Computed values

r2SCAN meta-GGA gives the (010) surface of orthorhombic Sc3Cu (Immm, no. 71) (4.8 Å film) a surface energy of 1.21 J/m2.
HSE06 hybrid DFT gives the (110) surface of tetragonal Co4Cu (I4/m, no. 87) (11.7 Å film) (remark: doubtful: it includes the strain energy of another functional's geometry) a surface energy of 1.82 J/m2.
r2SCAN meta-GGA predicts that the (110) surface of cubic MgInBi (F-43m, no. 216) (5.0 Å film) has a surface energy of 0.46 J/m2.
MS-PBEl predicts that the (11-20) surface of VNiGa (P-6m2) (10.1 Å film) (remark: doubtful: it includes the strain energy of another functional's geometry) has a surface energy of 2.15 J/m2.
vdW-DF2 predicts that the (10-10) surface of Ti2TaRu6Al3 (P-3m1) (3.7 Å film) (remark: doubtful: it includes the strain energy of another functional's geometry) has a surface energy of 2.12 J/m2.
r2SCAN meta-GGA gives the (101) surface of ScGe (I41/amd) (7.6 Å film) a surface energy of 1.44 J/m2.
HISS gives the (0001) surface of hexagonal Ag3ZnIn3 (P63/mmc, no. 194) (6.7 Å film) (remark: doubtful: it includes the strain energy of another functional's geometry) a surface energy of 0.77 J/m2.
DFT (PBEsol) gives the (11-20) surface of trigonal Ta2NbSiC4 (P3m1, no. 156) (6.6 Å film) a surface energy of 2.11 J/m2.
PET-OMAD-S (machine-learned potential) gives the (10-10) surface of hexagonal Ca2PdAl3 (P63/mmc, no. 194) (9.7 Å film) a surface energy of 0.86 J/m2.
vdW-DF2 gives the (010) surface of orthorhombic Hf2TiN (Immm, no. 71) (6.1 Å film) (remark: doubtful: it includes the strain energy of another functional's geometry) a surface energy of 1.72 J/m2.
HSE06 hybrid DFT gives the (100) surface of tetragonal BaAl2S4 (I422, no. 97) (7.7 Å film) a surface energy of 0.20 J/m2.
MACE-MPA-0+D3(BJ) (machine-learned potential) predicts that the (110) surface of tetragonal ordered Sr0.8Ca0.2O (I4/m, no. 87) (22.6 Å film) has a surface energy of 1.20 J/m2.
vdW-DF3-opt2 gives the (110) surface of cubic MgRhCoSi (F-43m, no. 216) (6.2 Å film) (remark: doubtful: it includes the strain energy of another functional's geometry) a surface energy of 1.65 J/m2.
DFT (PBEsol) predicts that the (100) surface of orthorhombic ScIrGa (Pnma, no. 62) (12.6 Å film) has a surface energy of 1.62 J/m2.
r2SCAN meta-GGA gives the (101) surface of tetragonal Nb5VW4 (P4/mmm, no. 123) (9.4 Å film) a surface energy of 3.29 J/m2.
PET-OMat-S (machine-learned potential) gives the (010) surface of monoclinic La6CuSe5 (C2/m, no. 12) (19.1 Å film) a surface energy of 0.77 J/m2.
r²SCAN+rVV10 predicts that the (10-11) surface of rhombohedral RuIr2Co2 (R-3m, no. 166) (9.1 Å film) (remark: doubtful: it includes the strain energy of another functional's geometry) has a surface energy of 3.11 J/m2.
r²SCAN+SOC predicts that the (110) surface of tetragonal CuInSn2 (P4/mmm, no. 123) (11.3 Å film) has a surface energy of 0.33 J/m2.
SCAN predicts that the (001) surface of NaHF2 (Pnnm) (10.3 Å film) (remark: doubtful: it includes the strain energy of another functional's geometry) has a surface energy of 0.37 J/m2.
DFT (PBEsol) gives the (10-10) surface of hexagonal NbRuCo (P63/mmc, no. 194) (14.5 Å film) a surface energy of 2.78 J/m2.
PBEsol+D3 predicts that the (100) surface of orthorhombic ordered Mg0.5Zn0.5O (Pna21, no. 33) (11.3 Å film) (remark: doubtful: it includes the strain energy of another functional's geometry) has a surface energy of 1.62 J/m2.
SevenNet-0 (machine-learned potential) gives the (100) surface of orthorhombic ScNiSi3 (Cmmm, no. 65) (5.7 Å film) a surface energy of 1.23 J/m2.
MEAM (force field) gives the (110) surface of AuCd-type MoPt (7.0 Å film) a surface energy of 2.65 J/m2.
r2SCAN meta-GGA gives the (010) surface of monoclinic Zr2Ti2C3 (C2/m, no. 12) (8.1 Å film) a surface energy of 3.06 J/m2.